DFT results

compound; space group; case; theory; linear thermal expansion at 300 K in dynamics under a universal potential [10⁻⁶/K]
Sn₂OIF; No. 66; temperature: 400; PET-MAD, by classical dynamics at 300 K; 35.0